According to r²SCAN+rVV10, CuTe₂I in P2₁/c has a conduction-band density of states effective mass of 1.47 m₀, an electron effective mass in the lightest direction of 0.72 m₀, a m*e along the heaviest axis of 3.54 m₀, an energy of the next band above the CBM at the same k-point, relative to the CBM of 0.55 eV, a DOS effective mass md* for holes of 5.30 m₀ and a lowest hole effective mass in any crystal direction of 1.09 m₀.

At the r2SCAN level, HgInAlS₄ (mercury indium aluminum sulfide) in I4̄ shows a conduction-band density of states effective mass of 0.23 m₀, an electron effective mass in the lightest direction of 0.21 m₀, a m*e along the heaviest axis of 0.30 m₀, an energy of the next band above the CBM at the same k-point, relative to the CBM of 2.35 eV, a DOS effective mass md* for holes of 5.55 m₀ and a lowest hole effective mass in any crystal direction of 1.42 m₀.

At the r2SCAN level, ScSbO4 in P2/c shows a conduction-band density of states effective mass of 0.60 m₀, an electron effective mass in the lightest direction of 0.46 m₀, a m*e along the heaviest axis of 1.09 m₀, an energy of the next band above the CBM at the same k-point, relative to the CBM of 1.27 eV, a DOS effective mass md* for holes of 6.55 m₀ and a lowest hole effective mass in any crystal direction of 1.94 m₀.

According to r2SCAN, FrPb2Ta3O10 in Amm2 has a conduction-band density of states effective mass of 1.69 m₀, an electron effective mass in the lightest direction of 0.41 m₀, an energy of the next band above the CBM at the same k-point, relative to the CBM of 0.00 eV, a DOS effective mass md* for holes of 1.85 m₀, a lowest hole effective mass in any crystal direction of 0.56 m₀ and a mh* along the heaviest direction of 35.53 m₀.